r2SCAN predicts that Sc2InTe (P63/mmc) has a density of 5.384 g/cm³, a mean distance to the nearest neighbour of 2.945 Å, a lattice constant a of 3.935 Å, a lattice constant c of 15.29 Å and a mean distance from the Te site to its 6 nearest neighbours of 2.920 Å.

PBEsol gives AlGeMn2Rh2Ti2 (P-4m2) a density of 8.162 g/cm³, a mean distance to the nearest neighbour of 2.556 Å, a lattice constant a of 4.189 Å, a lattice constant c of 5.924 Å and a mean distance from the Rh site to its 8 nearest neighbours of 2.565 Å.

r²SCAN+rVV10 predicts that F2PtSSe5 (P1) has a density of 5.546 g/cm³, a mean distance to the nearest neighbour of 2.175 Å, a lattice constant b of 7.040 Å, a lattice constant c of 7.614 Å and a mean distance from the Pt site to its 2 nearest neighbours of 1.985 Å.

r2SCAN predicts that Sr2IrPt3In4 (P-4m2) has a density of 10.20 g/cm³ and a mean distance to the nearest neighbour of 2.830 Å.